First-principles data

At the r2SCAN meta-GGA level, trigonal Ti2TaNbN4 in P3m1, trigonal shows a DOS within ~0.2 eV of EF of 0.362 states/eV per atom.

At the GGA-PBEsol level, CaCu5-type SrPt5 (+2.4% biaxial strain in the (10-10) plane, other dimensions held) shows a DOS within ~0.2 eV of EF of 0.649 states/eV per atom, an E_strain of 27.35 meV/atom and an average in-plane stress (tensile positive) of 9.354 GPa.

At the HSE06 hybrid DFT level, orthorhombic ScV2N2 in Immm, orthorhombic shows a DOS within ~0.2 eV of EF of 0.322 states/eV per atom.

At the HSE06 hybrid DFT level, rhombohedral PtSe in R3m, rhombohedral (remark: doubtful) shows a DOS within ~0.2 eV of EF of 0.349 states/eV per atom.